Calculated properties

## Si3C2Ge (Pmn21), (100) surface, 4.7 Å film
HSE results
theoretical band gap Eg: 0.0 eV

## TaAl6 (I4/mmm), (101) surface, 8.4 Å film
r2SCAN+SOC results
electronic density of states near the Fermi level (within about 0.2 eV): 0.546 states/eV per atom

## Ga2Te3 (I41md), Si substituting for Ga, 1 in 12
MACE-MPA-0 (machine-learned potential) results
ΔE_sub: 0.9 eV

## tetragonal Pd3AuZn4 (P4/mmm)
PET-OMat-S (machine-learned potential) results
formation enthalpy: -0.5 eV/atom

## rhombohedral Fe3AlN4 (R3m), neutral aluminum monovacancy, 32-atom cell
LAK results
remark: doubtful
electronic density of states near the Fermi level (within about 0.4 eV): 0.447 states/eV per atom
electron spin polarization in an energy window around EF: -7.92 %
total magnetization of the cell: 16.6 μB
maximum local spin moment: 3.310 μB

## tetragonal CdHg2Te3 (I-4m2), silver incorporated on the mercury sublattice, 1 in 10
mBEEF results
theoretical E_gap (HOMO-LUMO): 0.000 eV

## NbNi2, (001) thin film, about 11 Å thick (on the ordered crystal's own axes), with W for the outermost Nb
r²SCAN results
electronic density of states near the Fermi level (within about 0.2 eV): 0.650 states/eV per atom

## triclinic In3Ga4Sb7 (P1), neutral gallium monovacancy (site 1 of 4), 28-atom cell
r²SCAN results
mean outward displacement of first-shell atoms from the defect site: -0.302 Å
largest displacement magnitude among host-lattice atoms: 0.477 Å

## TeAsI (P21/m), sheet, 2 layers
HSE06+D3 results
mean NN distance: 2.801 Å
out-of-plane distance between the outermost atoms: 10.95 Å
mean interlayer d-spacing: 7.095 Å

## tetragonal Hf2CuIn (I4/mmm)
PET-OMat-S (machine-learned potential) results
elastic constant C44: 70.39 GPa
Poisson's ratio νH in the Hill approximation: 0.305
isotropic aggregate VP: 3.837 km/s
transverse acoustic velocity vT in polycrystalline form: 2.033 km/s
Debye temperature ΘD from the average sound velocity: 252.7 K

## RuPt (P4/nmm)
r2SCAN+D3(BJ)-ATM results
theoretical band gap Eg: 0.0 eV

## orthorhombic SrMgAg (Pnma)
HSE results
electronic density of states near the Fermi level (within about 0.4 eV): 0.440 states/eV per atom

## orthorhombic Pb7S5SeTe (Imm2)
DFT-LDA results
theoretical E_gap (HOMO-LUMO): 0.000 eV

## rhombohedral Fe3GaAl(10-11) (R-3m), 8.3 Å film
r²SCAN results
remark: doubtful
γ_surf: 1.8 J m-2

## rhombohedral SrNiSi2(11-20) (R3m), 7.8 Å film
r²SCAN results
workfunction: 3.3 eV

## RbGeF2Cl (P21/m), neutral Rb vacancy, 40-atom cell, from the pure elements
r²SCAN results
E_form: 5.1 eV

## cubic ZrFePd4 (F-43m)
PET-OMat-S (machine-learned potential) results
Hill shear modulus: 50.69 GPa
Hill Young's modulus EH: 136.4 GPa
elastic constant C11: 196.2 GPa
elastic constant C12: 122.1 GPa
elastic constant C44: 62.50 GPa
maximum phonon frequency at Γ (simulation cell): 330.3 cm^-1

## tetragonal Rb2ScAlF4Cl4 (I4/mmm)
GGA-PBEsol results
volume: 21 Å³/atom

## Pt4Ag (I4/m)
r2SCAN+rVV10 results
electronic density of states near the Fermi level (within about 0.2 eV): 1.142 states/eV per atom

## monoclinic AuHgS (C2/m)
SCAN+rVV10 results
CBM effective mass: 0.21 m_0

## hexagonal Ba7F12Cl2 (P-6)
r2SCAN+D3(BJ)-ATM results
theoretical max. energy gap near EF: 6.716 eV
theoretical E_gap (HOMO-LUMO): 6.716 eV

## orthorhombic YWN3 (Pmc2_1), neutral interstitial nitrogen, 30-atom cell, from the pure elements
GGA-PBEsol results
E_form: 2.7 eV

## tetragonal YBiV2O8(100) (I-4m2), 7.2 Å film
GGA-PBEsol results
CBM depth below vacuum: 4.2 eV

## Sn3PtS4Se4 (Pm), neutral O interstitial, 24-atom cell
HSE06+D3(BJ) results
theoretical max. energy gap near EF: 1.294 eV
theoretical E_gap (HOMO-LUMO): 1.294 eV